When H interstitial in 3:1:2 (In:Hf:Zn) amorphous In-Hf-Zn oxide is calculated with r2SCAN meta-GGA (remark: a learned potential made the glass; not checked against measurements; some of its traps are shallow in r2SCAN, and may ionise in a larger cell), the standard deviation over sites of the energy as a hydroxyl beside two trapped electrons less that as a hydride (charge -1) is 0.27 eV.
We ran DD-PBE0 on hydrogen interstitial (H_i) in amorphous In-Zn oxide with In:Zn = 1:5 (remark: a learned potential made the glass; not checked against measurements; some of its traps are shallow in r2SCAN, and may ionise in a larger cell) and found that its standard deviation over sites of the energy as a hydroxyl beside two trapped electrons less that as a hydride (charge -1) is 0.45 eV.